Simulation summary

Ga2TaTi3N2 (space group P3m1), Sn-for-Ti substitution (Sn_Ti) (site 2 of 3), substitution level 1/12 by MACE-MPA-0 (machine-learned potential) -> substitution energy E_sub 3.80 eV